PBE predicts that BaCaW2S6 (barium calcium tungsten sulfide) (space group P4/mmm, No. 123) (remark: doubtful) has a DOS near E_F (about ±0.2 eV) of 0.346 states/eV per atom. revPBE gives VWC (space group Pmn21) a DOS near E_F (about ±0.2 eV) of 0.536 states/eV per atom. r2SCAN gives InAuSb2 (space group C2/m) a DOS near E_F (about ±0.2 eV) of 0.452 states/eV per atom. revPBE predicts that NiInSi (nickel indium silicide) (space group I4mm, No. 107) has a DOS near E_F (about ±0.2 eV) of 0.533 states/eV per atom and a Fermi-surface average of v_F of 7.734 10⁵ m/s.